[rVV10] fcc Cu, -2.4% isotropic strain within the (001) plane: near-Fermi-level density of states (DOS, window half-width ≈ 0.2 eV) = 0.303 states/eV per atom, mean Fermi speed = 10.94 10⁵ m/s, isotropically averaged Drude plasma energy = 8.935 eV, intraband plasma frequency ωp (E ∥ ab) = 8.915 eV, Drude plasma energy ħω_p along the c axis = 8.974 eV, bulk resistivity × MFP, directional mean = 6.751 10⁻¹⁶ Ω m² [experiment: unstrained Cu (Fm-3m): plasma energy 8.7 eV (Drude fit with constant interband permittivity), plasma energy 8.88 eV (Drude fit to measured dielectric function), plasma energy 8.4 eV (300 K, infrared Drude fit)]